Computed values

With LAK on r2SCAN geometries, we obtain for a Ga atom (neighbours O at 1.84, 1.90 and 1.91 Å; nearest metal In at 3.06 Å; 2.83 Å from the defect) with the most spin in its sphere at an O vacancy holding one H (charge 0; as H on metal; the missing O was bonded to 1 In and 2 Ga; nearest metals Ga at 1.8 Å, In at 2.1 Å, Ga at 2.8 Å, In at 3.5 Å and Ga at 3.7 Å) in amorphous oxide of In and Ga in the atomic ratio 1:1 (remark: not checked against measurements; a learned potential made the glass; it may ionize in a larger cell; the isotropic part lacks core polarization; this form is never the stable one in HSE06) an A_iso(⁶⁹Ga) of 3784 MHz, a ⁶⁹Ga principal hyperfine coupling (smallest in magnitude) of 3698 MHz, a ⁶⁹Ga hyperfine principal value (intermediate in magnitude) of 3701 MHz and a principal ⁶⁹Ga HFCC (largest in magnitude) of 3952 MHz.

With RPBE + transition-state theory with a kT/h prefactor, we obtain for an ordinary bond between two As atoms in the near-interface region of Al2O3 on (001)-oriented, As-terminated In0.5Ga0.5As (1.2 Å into the In0.5Ga0.5As from interface 2, the lower As-terminated (001) face of In0.5Ga0.5As against Al2O3, total charge 0, reaction: among the atoms of As-As + HF, a step that breaks As-H, As-As and Al-F and forms As-As, As-H, Al-O, Al-F, O-Al and Al-F) (remark: one path at one site in one model; a more direct path may be much lower; not checked against measurements) a log10 of the ZPE-corrected forward rate constant in s⁻¹ at 125 °C of -1.2, a log10 of the ZPE-corrected forward rate constant in s⁻¹ at 400 °C of 4.8, a log10 k_r (s⁻¹, ZPE-corrected, T = 125 °C) of -11.3 and a log10 k_r (s⁻¹, ZPE-corrected, T = 400 °C) of -1.2.

With r2SCAN, we obtain for silicon-site magnesium complexed with carbon-site oxygen (MgSi–OC) in 4H-silicon carbide (lowest-energy structure taken separately for each charge) (remark: not checked against measurements) a lowest eigenvalue of the elastic dipole tensor in charge state -1, with the Fermi level at the VBM (positive for lattice expansion) of 5.3 eV, an intermediate principal component of the defect elastic dipole in charge state -1, Fermi energy at the valence-band maximum, positive for a defect that expands the host of 7.9 eV and a largest principal value of the elastic dipole tensor in charge state -1 with the Fermi level at the VBM (positive for lattice expansion) of 17.3 eV.

Calculations on the reaction Al(CH3CH(CH2)CH3)2* + CuCl* → Al(CH3CH(CH2)CH3)2Cl* + Cu* on Al/Cu-terminated θ-CuAl2(101) with rev-vdW-DF2 (remark: this method puts whole depositions too far uphill) yield a reaction energy with each species adsorbed separately of -0.19 eV.

With rev-vdW-DF2, we obtain for a single Nb adatom on β-Si3N4(10-10) with 4.5 NH2 and 4.5 NH per nm² (unreacted with the surface) (remark: the same calculation in r2SCAN+rVV10 missed its lab check; rests on an intact structure that is metastable against reacting with the surface; the program warned about an electronic state) an adatom adsorption energy vs. free atom, sign chosen so that positive means bound of 1.82 eV.

Calculations on the ligand transfer F* + TiCl4 → Cl* + TiFCl3, which hands Cl to the added Al atom (originally bonded to 5 F; already with 1 Cl in place of as many F) on α-AlF3(01-12) + 1 AlF3 (cell area 1.92 nm²) with HSE06-D3(BJ)//r2SCAN+rVV10 (remark: not checked against measurements) yield an adsorption energy before reaction (negative if bound) of -1.55 eV, an E_rxn, isolated reactants to isolated products of 0.30 eV, an energy of reaction from the isolated reactants to the adsorbed products, without desorption of -1.49 eV and an E_des(product) of 1.79 eV.

Calculations on silicon on the hafnium site complexed with a hydrogen interstitial defect (Si_Hf–H_i) in hafnon (hafnium silicate) (defect charge of +1) with r2SCAN (remark: such values missed their lab check, which had only other elements) yield an initial-state Hf 4f core-level binding energy shift relative to the pristine crystal for an atom 3.3 Å from the defect center of 0.15 eV.

Calculations on a surface Mo atom (bonded to 10 Mo, and to 2 C of the adsorbate; 0.1 Å above the adsorbate-free surface's top heavy atom; one of 4 alike) beside reacted Hf(MeCp)2Me(OMe) (rearranged) on bare Mo(110) (coverage 0.65 per nm²) with r2SCAN ΔSCF on r2SCAN+rVV10 geometries (remark: its lab check passed, but had no case like this; other products may be lower) yield a binding energy of the Mo 3d5/2 photoemission line (zero at the Fermi level, calibrated using one measured line) of 227.69 eV, a Mo 3d5/2 binding energy shift relative to the substrate peak of -0.20 eV, an initial-state contribution to the Mo 3d5/2 core-level shift relative to the substrate peak of -0.10 eV and a Mo 3d5/2 final-state shift vs. the substrate line of -0.10 eV.

Calculations on the reaction Ta(NMe2)5 → Ta(NMe2)4* + NMe2* (dissociative adsorption) on SiO2(0001) (α-quartz, bare, siloxane termination) (simulation cell of area 1.44 nm²) with rev-vdW-DF2//r2SCAN+rVV10 (remark: not checked against measurements) yield a reactant adsorption energy (negative if bound) of -0.62 eV.

Calculations on one impact of a neutral 25 eV Ar atom on reconstructed amorphous Al2O3 with F (0° incidence, line of flight 1.32 Å from F located 0.7 Å above the top and 1.45 Å from Al located 0.5 Å under the top, surface temperature 0 K, at the frame of greatest force on the projectile) with r2SCAN+rVV10 on r2SCAN geometries (remark: not checked against measurements; one trajectory, not a mean; a learned potential made the glass) yield a potential energy U, with U = 0 for the slab at rest and the projectile infinitely far away of 7.78 eV.

Calculations on an O atom (bonded to 3 Ga; 3.04 Å from the defect) at an O vacancy (charge +2; the missing O was bonded to 3 Ga; nearest metals Ga at 1.9 Å, Ga at 2.1 Å, Ga at 2.4 Å, Ga at 3.5 Å and Ga at 3.5 Å) in amorphous Ga2O3 with LAK on r2SCAN geometries (remark: such values missed their lab check; a learned potential made the glass) yield a ¹⁷O C_Q of 4.17 MHz.

With HSE06 ΔSCF on r2SCAN geometries, we obtain for gallium-site palladium (PdGa) in gallium phosphide (charge -3, atom: Ga with 4 P at 2.30 to 2.38 Å, 3.8 Å from the defect) (remark: such values missed their lab check, which had only other elements; one k-point can split like atoms by about 0.3 eV) a Ga 2p core-level shift (CLS) referenced to the ideal bulk crystal of -1.08 eV.

With PBEsol (partly with r2SCAN force constants) + T-matrix and Boltzmann transport, we obtain for oxygen-site nitrogen (NO) in indium gallium zinc oxide (space group R3m) (ordered crystal model, O site in a 3 Ga/1 Zn coordination shell, defect charge q = -1, N_def = 1×10^20 cm^-3, phonon-electron scattering omitted) (remark: the same calculation in r2SCAN missed its lab check on dopants that give free carriers; the defect's scattering is probably a little low; the real, disordered material conducts heat much less well) a mean phonon scattering rate at 1.5 THz due solely to defect-induced IFC changes of 0.46 ns⁻¹.

With r2SCAN, we obtain for a Ga atom (bonded to 4 O; 3.24 Å from the defect) at an O vacancy holding one H (charge -1; as H on metal; the missing O was bonded to 3 Ga; nearest metals Ga at 1.6 Å, Ga at 1.7 Å, Ga at 2.1 Å, Ga at 3.4 Å and Ga at 3.5 Å) in amorphous 1:4:1 indium-gallium-zinc oxide (remark: such values missed their lab check; a learned potential made the glass; metals trap two of the electrons, and in HSE06 such forms are almost never as stable as charge +1; the sign means little, as η is near 1) a C_Q (e²qQ/h) of ⁷¹Ga of 9.8 MHz and a quadrupolar asymmetry of 0.98.

Calculations on N on O's site in amorphous In-Zn oxide (In:Zn = 1:5) (mean over 3 sites with 2 In + 2 Zn around the replaced O) with HSE06 (remark: a learned potential made the glass; not checked against measurements, and a related check on crystals missed; a single hole may be bound too weakly) yield a correlation energy U including structural relaxation of -0.27 eV.

Calculations on silver diffusion by exchange with a vacancy in Ru2Al3 (space group I4/mmm) (occupying the Ru lattice site, associated with a missing Ru atom) with RPBE on r2SCAN geometries (remark: not checked against measurements) yield a vacancy–solute binding energy, positive for attraction of 0.24 eV.